Tetrakis(ethylmethylamido)hafnium adsorbed on a full inhibitor layer of acetylacetone (enol) (bound by Hacac → C5H7O2* + ½ H2; 2.7 per nm²) on bare Cu(111) (1.48 nm² cell) was studied in transition-state theory on optB88-vdW//r2SCAN+rVV10 (remark: not checked against measurements; the inhibitors move aside, over an unknown barrier; with estimated vibrations), where its Arrhenius activation energy E<sub>a</sub>,des for desorption of the intact molecule, T = 250 °C equals 1.45 eV, its log10 of the molecular desorption rate constant in s⁻¹ at 150 °C equals 3.9, its log10 of the molecular desorption rate constant in s⁻¹ at 250 °C equals 7.2 and its log10 of the molecular desorption rate constant in s⁻¹ at 350 °C equals 9.4. the gas-phase transition state leading from SiCl<sub>3</sub>(CH<sub>2</sub>CH<sub>2</sub>CH<sub>3</sub>) + Si(OSiH<sub>3</sub>)<sub>3</sub> to SiCl<sub>2</sub>(CH<sub>2</sub>CH<sub>2</sub>CH<sub>3</sub>) + SiCl(OSiH<sub>3</sub>)<sub>3</sub> (doublet path; second reactant: a molecular model of an E′ centre, which is a threefold Si with an unpaired electron; surface modeled: silica) was studied in ωB97X-D3(BJ), where its d(Si–Cl) of the breaking bond equals 2.52 Å, its MBO of the breaking Si–Cl bond equals 0.45, its bond-forming Si···Cl distance equals 2.39 Å and its Mayer bond order of the incipient Si···Cl bond equals 0.56. the L12 Al<sub>3</sub>Sc Σ5 (310)[001] symmetric tilt boundary with Cl replacing Al (solute coverage 1.89 atoms/nm²) was studied in r2SCAN + Landauer transport (remark: this method missed its lab check on pure metals' clean boundaries; may not be converged), where its solute-induced increase in specific grain boundary resistance equals 0.010 fΩ m², its area-specific resistance equals 1.80 fΩ m², its ⟨R⟩, average electron reflection probability equals 51.0 % and its area-normalised Landauer conductance, G/A equals 0.2831 ×10¹⁵ S/m². Within PBEsol on r2SCAN+rVV10 geometries, a slab model of the orthorhombic Pca21 HfO<sub>2</sub> (001) surface (free-standing, 6 cation layers) (clean slab at +3% equibiaxial strain, polar axis along [001], surfaces named for the initial (as-cut) polarization direction) (remark: not checked against measurements; the film left that phase as it relaxed, and what it became depends on the search) is found to have a slab excess energy over the equally strained bulk, divided by the combined area of both faces of 1.337 J m-2, an energy with respect to strain-free monoclinic bulk (P21/c) of 526.1 meV per cation and an E<sub>vac</sub>(P+ face) − E<sub>vac</sub>(P− face) of 0.00 eV.